{"formula": "MgSnAt4", "sg": "C2/m", "case": "sheet, 2 layers", "xc": "PET-MAD-S 1.6+D3(BJ) (machine-learned potential)", "cleavage energy [J/m2]": 0.2}
{"formula": "Ga12Te3Se3S4", "sg": "P2/m", "xc": "DFT (r2SCAN)", "remark": "doubtful: it includes the strain energy of another functional's geometry", "energy of mixing from Ga6Se3S2 and Ga6Te3S2 in the R-3m structure [meV/atom]": 7.669}
{"formula": "Y2RuAgC", "sg": "P4/mmm", "xc": "HISS", "density of states within about 0.4 eV of the Fermi level [states/eV per atom]": 0.363}
{"formula": "scheelite-type lutetium orthovanadate", "case": "(1 0 1) facet, film thickness 9.0 Å", "xc": "r2SCAN+D3(BJ)-ATM", "ionization energy [eV]": 6.4}
{"formula": "MgZn2S2Se", "sg": "Imm2", "case": "(1 0 0) facet, film thickness 5.8 Å", "xc": "hybrid DFT (HSE06)", "surface energy [J/m2]": 0.5}
{"formula": "MoNi2Zn", "sg": "P4/mmm", "xc": "PET-OMat-S (machine-learned potential)", "shear modulus (Hill average) [GPa]": 83.53, "Young's modulus (Hill average) [GPa]": 217.9, "elastic constant C11 [GPa]": 324.4, "elastic constant C12 [GPa]": 101.0, "elastic constant C13 [GPa]": 148.7, "elastic constant C33 [GPa]": 232.9}
{"formula": "Rb2NaRuF6", "sg": "Fm-3m", "case": "neutral V_F, periodic cell with 30 atoms", "xc": "hybrid DFT (HSE06)", "net spin moment of the cell [μB]": 4, "largest spin moment on one atom [μB]": 1.549}
{"formula": "CeNi2Al3", "sg": "P6/mmm", "case": "K_Ce, substituted fraction x = 1/6", "xc": "DFT (PBEsol)", "density of states within about 0.4 eV of the Fermi level [states/eV per atom]": 1.417}
{"formula": "La8Bi3Te4Se", "sg": "R-3m", "case": "neutral Se_Te (site 1 of 2), periodic cell with 32 atoms", "xc": "DFT (PBEsol)", "density of states within about 0.4 eV of the Fermi level [states/eV per atom]": 0.573}
{"formula": "YSc3In2N6", "sg": "P-3m1", "xc": "hybrid DFT (HSE06)", "calculated widest gap near the Fermi level [eV]": 1.960, "calculated gap between filled and empty levels [eV]": 1.960}
{"formula": "Sr2CrTaO6", "sg": "I4/m", "xc": "DFT (r2SCAN)", "remark": "not the ground state", "largest spin moment on one atom [μB]": 2.503}
{"formula": "epsilon-tungsten semicarbide", "case": "Sb_W, substituted fraction x = 1/18", "xc": "PET-MAD-S 1.6 (machine-learned potential)", "substitution energy [eV]": 4.4}
{"formula": "Ga4NPAs2", "sg": "I-42m", "case": "Pb_Ga, substituted fraction x = 1/16", "xc": "DFT (PBEsol)", "substitution energy [eV]": 1.9}
{"formula": "Ca4Au3Bi", "sg": "R-3m", "xc": "DFT (r2SCAN)", "elastic constant C33 [GPa]": 42.51, "elastic constant C44 [GPa]": 22.70, "Poisson's ratio (Hill average)": 0.294, "longitudinal speed of sound in a polycrystal [km/s]": 2.978, "transverse speed of sound in a polycrystal [km/s]": 1.610, "elastic Debye temperature [K]": 180.6}
{"formula": "Ta3WSe8", "sg": "Cm", "xc": "HSE06+D3(BJ)", "density of states within about 0.4 eV of the Fermi level [states/eV per atom]": 0.305}
{"formula": "Mg4La2PtAg", "sg": "Amm2", "case": "(1 1 0) facet, film thickness 3.9 Å", "xc": "r2SCAN+D3(BJ)", "surface energy [J/m2]": 1.0}
{"formula": "ordered ZnS0.5Te0.5", "sg": "R3m", "case": "neutral V_Te (site 2 of 2), periodic cell with 32 atoms", "xc": "DSH", "calculated widest gap near the Fermi level [eV]": 1.429, "calculated gap between filled and empty levels [eV]": 1.429, "lab value": "undoped ZnS0.5Te0.5 (alloy): band gap 2.36 eV"}
{"formula": "Cu2SiS3", "case": "thin film exposing the (010) face, ~11 Å thick, indexed on the ordered crystal's axes, outermost S replaced by Te", "xc": "rev-vdW-DF2", "work function [eV]": 3.8}
{"formula": "CaRu2Ga3", "sg": "Cmcm", "xc": "DFT (r2SCAN)", "lattice constant a [Å]": 9.627, "lattice constant b [Å]": 7.763, "lattice constant c [Å]": 5.795, "density [g/cm³]": 6.923, "mean distance to the nearest neighbour [Å]": 2.561, "shortest distance between two atoms [Å]": 2.467}
{"formula": "KNaCdPbS4", "sg": "C2", "xc": "DFT (r2SCAN)", "volume [Å³/atom]": 28}
{"formula": "SrIrIn2", "sg": "Cmcm", "case": "(0 0 1) facet, film thickness 4.0 Å", "xc": "DFT (r2SCAN)", "work function [eV]": 3.5}
{"formula": "thallium tin trichloride", "sg": "R-3", "case": "Ga_Sn, substituted fraction x = 1/6", "xc": "RS-DDH", "calculated gap between filled and empty levels [eV]": 2.004, "net spin moment of the cell [μB]": 1, "largest spin moment on one atom [μB]": 0.425}
{"formula": "Sc5Si3", "sg": "P6_3/mcm", "case": "Ba_Sc (8-fold site), substituted fraction x = 1/20", "xc": "r2SCAN+SOC", "density of states within about 0.4 eV of the Fermi level [states/eV per atom]": 0.583}
{"formula": "BaCoP2O7", "sg": "P-1", "case": "Si substituting for P (site 1 of 2), 1 in 12", "xc": "HISS", "remark": "doubtful", "calculated widest gap near the Fermi level [eV]": 2.765}